First-principles data

Formula, Space group, Case, Functional, Electronic density of states near the Fermi level (within about 0.2 eV) [states/eV per atom]
Cu5Ge, R32, +1.6% biaxial strain in the (0001) plane, WC, 0.300
BaAlAuGa2, Imm2, -, HSE06, 0.345